1. LiCu (space group Fd-3m): r²SCAN atomic volume 13 Å3/atom
2. CdAlSbTe (space group R3m), temperature: 600, carriers: electrons, doping: 19: r²SCAN fraction of electron scattering due to polar phonons in the pure crystal at 600 K 91 %, intrinsic electron–polar-phonon scattering rate at 600 K 31.9 per ps, AMSET n-type conductivity at 600 K for n = 10¹⁹ cm⁻³ 294 S/cm, electron deformation potential 6.8 eV, high-frequency dielectric constant ε$_∞$ used in the AMSET calculation 9.0
3. ordered Mg$_{0.5}$Cd$_{0.5}$Se (space group P-4m2): HSEsol atomic volume 27 Å3/atom
4. HoB6 (space group Pm-3m), (100) surface: r²SCAN (remark: perhaps lowered by a distortion) surface energy per unit area 2.1 J m-2
5. MgBeSi2P4 (space group I-4), carriers: holes, per-atom: 0.1: GGA-PBEsol critical temperature for superconductivity with p-type doping of 0.1 holes per atom 12.0 K, T$_c$ (anisotropic, 0.1 holes/atom) 13.0 K, λ$_{ep}$ (hole-doped, 0.1 h⁺/atom) 0.91, logarithmically averaged phonon frequency ω$_{ln}$ for hole doping of 0.1 per atom 18.1 meV
6. MgNiGe2O6 (space group C2/c), (110) surface: r²SCAN ionisation energy 6.5 eV
7. Ba$_3$SbBO$_3$ (space group P6$_3$/mmc): r²SCAN+rVV10 κ$_L$ along a at 300 K (BTE, r2SCAN) 2.17 W/m·K, κ$_{ph}$(300 K) parallel to b from the Peierls–Boltzmann equation at the r²SCAN level 2.17 W/m·K, c-axis phonon thermal conductivity κ$_{ph}$ at T = 300 K (Boltzmann transport equation, r²SCAN meta-GGA) 1.89 W/m·K, phonon mean free path at which the normalized cumulative κ$_L$ reaches 0.5 (BTE with r2SCAN, T = 300 K) 25.4 nm, mean κ$_{lat}$ at 300 K with no phonon–isotope scattering (r2SCAN phonon BTE) 2.13 W/m·K, four-phonon contribution to the total scattering rate of heat-carrying phonons at 300 K (BTE, r2SCAN) 9.4 %
8. CsPaO$_3$ (space group Pm-3m), wavelength: 266, thickness: 1000, diameter: 30, bias: 2, gap: G0W0, bands: semilocal: a photodiode's simulation (drift-diffusion, with G0W0's gap and AMSET on r²SCAN's bands) quantum efficiency at a wavelength of 266 nm 0.00 %, bandwidth × quantum efficiency 0.00 GHz
9. Ti4SnN3 (space group P63/mmc), (10-11) surface: r²SCAN surface energy per unit area 1.6 J m-2
10. La$_3$Au$_3$Bi$_4$ (space group I-43d): r²SCAN heat of formation -0.9 eV/atom
11. LiAlTe2 (space group I-42d): B3LYP (remark: without LO-TO splitting) ω$_{max}$(Γ) 332 cm-1
12. InMoO$_4$ (space group Cmmm): Boltzmann equation in r²SCAN+U (remark: without scattering by spins) r2SCAN+U Boltzmann-transport phonon thermal conductivity anisotropy factor (highest/lowest direction) at T = 300 K 2.87, lattice thermal conductivity along the least conductive direction at 300 K (BTE, r2SCAN+U) 9.74 W/m·K, r2SCAN+U direction-averaged lattice thermal conductivity κ$_L$ at 300 K 17.3 W/m·K
13. LaOsO$_3$ (space group Pnma): r²SCAN heat of formation -2.2 eV/atom
14. Y$_2$ZnO$_4$ (space group Fd-3m), (100)-oriented surface: r²SCAN surface energy per unit area 0.9 J m-2
15. Rb$_2$HgSnSe$_4$ (space group I-42m): r²SCAN+rVV10 atomic volume 30 Å3/atom
16. LiCa$_2$CuN$_2$ (space group P4$_2$/mnm): r²SCAN+rVV10 bulk modulus 84 GPa
17. Bi$_3$Se$_4$ (space group R-3m): r²SCAN, for the best-conducting or the mean polarisation (remark: above a zero of ε1 at 1.19 eV that is too damped to count) lowest plasmon energy for the most conductive or the average polarisation 16.69 eV
18. PbCrO$_4$ (space group P2$_1$/c): r²SCAN crystal density 6.09 g/cm^3, E$_{compound}$ − E$_{competing}$ phases -94 meV/atom, cohesive energy per atom 4.69 eV/atom; vs experiment: density = 6.12 g/cm³ (crocoite), cohesive energy = 2519.2 kJ/mol (298 K)
19. CdInSbTe (space group R3m): DD-r²SCANH with spin-orbit coupling computed electronic band gap 0.7 eV
20. ScAlCO (space group R-3m), temperature: 900, bands: hse06, carriers: electrons, doping: 19: AMSET without the carriers' screening of phonons (r²SCAN's bands fitted to HSE06's, with spin-orbit coupling) μ$_e$ (AMSET, 900 K) 15 cm²/(V s), AMSET-calculated n-type mobility at 900 K along the axis with the second-highest mobility 22 cm²/(V s), fraction of electron scattering due to polar phonons in the pure crystal at 900 K 98 %, intrinsic electron–polar-phonon scattering rate at 900 K 219.4 per ps, μ$_n$ from AMSET at 900 K and 10¹⁹ electrons/cm³ 14 cm²/(V s), AMSET n-type conductivity at 900 K for n = 10¹⁹ cm⁻³ 22 S/cm
21. LiSc$_2$O$_3$ (space group Cmmm): linear response in r²SCAN λ$_e$-ph 0.465
22. PtS$_2$ (space group R-3m), carriers: electrons: PBEsol, with HSE06's band energies μ$_e$ (best axis, full e–ph matrix elements) 160 cm²/(V s), μ$_n$ (basal plane) 160 cm²/(V s), electron mobility along [001] (tetragonal) or [0001] (trigonal or hexagonal) 120 cm²/(V s), electron weighted mobility μ$_w$ (mobility × DOS mass^(3/2)) 410 cm²/(V s), electron momentum scattering time 44 fs, thermopower magnitude at an electron density of 10¹⁸ cm⁻³ from the same model 520 uV/K
23. Rb2AgTaTe4 (space group Fddd): r²SCAN+rVV10 atomic volume 38 Å3/atom
24. CaGeO$_3$ (space group C2/c): r²SCAN total magnetic moment per atom 0.0 μ_B/atom
25. MgTi$_2$O$_5$ (space group C2/c): r²SCAN+U lattice thermal conductivity along the a axis at 300 K from the Boltzmann transport equation with r2SCAN+U 7.49 W/m·K, lattice contribution to the thermal conductivity along b at 300 K (Peierls–Boltzmann equation, r2SCAN with a Hubbard U correction) 7.42 W/m·K, r²SCAN+U Boltzmann transport lattice thermal conductivity κ$_{lat}$ along [001] at 300 K 9.01 W/m·K, lattice thermal conductivity along the most conductive direction at 300 K (BTE, r2SCAN+U) 9.04 W/m·K, phonon mean free path at 50% cumulative lattice thermal conductivity at 300 K (BTE, r2SCAN+U) 32.9 nm, directionally averaged isotopically pure lattice thermal conductivity κ$_{lat}$ at 300 K from the Boltzmann transport equation with r²SCAN+U 8.01 W/m·K
26. In$_2$GeTe (space group I-42d): r²SCAN crystal density 5.45 g/cm^3, E$_{compound}$ − E$_{competing}$ phases -9 meV/atom, cohesive energy per atom 2.99 eV/atom
27. CuMgV2O7 (space group Cc): r²SCAN+U crystal density 3.40 g/cm^3, E$_{compound}$ − E$_{competing}$ phases 7 meV/atom
28. Ba$_5$In$_4$Sb$_6$ (space group Pmmn): r²SCAN high-frequency dielectric constant 12.24
29. Pr$_2$CuSi$_2$ (space group C2/m), (112)-oriented surface: r²SCAN electron work function 3.2 eV
30. Sn$_4$SbTe$_5$ (space group I4/mmm): r²SCAN+rVV10 Drude plasma frequency for E ∥ a 4.03 eV, plasma frequency along the b axis 4.03 eV, Drude plasma frequency for E ∥ c 2.63 eV, maximum directional plasma frequency ω$_p$,max 4.03 eV
31. GaCrO3 (space group R-3), element: Ga: harmonic phonons (r²SCAN+U, with PBEsol+U's Born charges) lowest q = 0 optical phonon wavenumber at the r2SCAN+U level (negative for an unstable mode) 181 cm-1, highest zone-centre mode frequency from r²SCAN+U, neglecting LO–TO splitting 701 cm-1, r2SCAN+U frequency of the lowest cell-doubling zone-boundary phonon (imaginary modes listed as negative) 139 cm-1, wavenumber of the largest imaginary mode at the r²SCAN+U level (written as negative, 0 if absent) 0 cm-1, phonon ω$_{max}$ (r2SCAN+U) 725 cm-1, average phonon frequency (r2SCAN+U) 407 cm-1
32. pyrite-type MgTe$_2$: r²SCAN+rVV10 κ$_L$ along a at 300 K (BTE, r2SCAN) 4.39 W/m·K, κ$_{ph}$(300 K) parallel to b from the Peierls–Boltzmann equation at the r²SCAN level 4.39 W/m·K, c-axis phonon thermal conductivity κ$_{ph}$ at T = 300 K (Boltzmann transport equation, r²SCAN meta-GGA) 4.39 W/m·K, phonon mean free path at which the normalized cumulative κ$_L$ reaches 0.5 (BTE with r2SCAN, T = 300 K) 32.3 nm, mean κ$_{lat}$ at 300 K with no phonon–isotope scattering (r2SCAN phonon BTE) 4.89 W/m·K, four-phonon contribution to the total scattering rate of heat-carrying phonons at 300 K (BTE, r2SCAN) 21.5 %